DFT results

alpha-BaCu$_{2}$S$_{2}$ by r2SCAN → mean electron mass 0.74 electron masses
monoclinic Cs$_{3}$NdAc$_{2}$Se$_{6}$ (space group C2/m) by r²SCAN+rVV10 → mean electron mass 0.52 electron masses
monoclinic C$_{14}$H$_{19}$N$_{2}$O$_{2}$ (space group Cc) by r²SCAN+rVV10 → mean electron mass 23.00 electron masses
LiSc2SbO6 (space group R3) by r2SCAN → mean electron mass 0.83 electron masses
monoclinic KCeI$_{4}$ (space group C2/m) by r²SCAN+rVV10 → mean electron mass 27.00 electron masses
monoclinic FeF$_{6}$ (space group C2/c) by r²SCAN+U+rVV10 → mean electron mass 7.40 electron masses
tetragonal RbLiBeTe$_{2}$ (space group I$\bar{4}$m2) by r²SCAN+rVV10 → mean electron mass 0.39 electron masses
HgAl2Po4 (space group I-4) by r²SCAN+rVV10 → mean electron mass 0.07 electron masses
tetragonal Rb$_{2}$TlZnCl$_{5}$ (space group I4/mcm) by r²SCAN+rVV10 → mean electron mass 0.53 electron masses
tetragonal Cs$_{2}$CdF$_{4}$ (space group I4/mmm) by r2SCAN → mean electron mass 0.50 electron masses
rhombohedral YAgS$_{2}$ (space group R$\bar{3}$m) by r²SCAN+rVV10 → mean electron mass 0.59 electron masses
triclinic HgSeCl (space group P$\bar{1}$) by r²SCAN+rVV10 → mean electron mass 0.27 electron masses